First-principles data

| compound | system | theory | remark | relaxation volume ΔV$_{rel}$ of the 0 charge state [Å3] |
|---|---|---|---|---|
| gallium arsenide (GaAs) | interstitial Zn atom (Zn$_{\mathrm{i}}$), in the lowest-lying minimum on its diffusion path | DFT-r2SCAN | a rival form or path lies close; this method missed its lab check | 17.8 |